Calculated properties

Within r²SCAN, trigonal AgScSe2 (P3m1) (in the unit cell of AgAlSe2) is found to have a conduction-band effective mass of 0.62 m_0.
Within DFT-LDA, C6H14P4O4Te2 (P-1) is found to have a conduction-band effective mass of 0.90 m_0.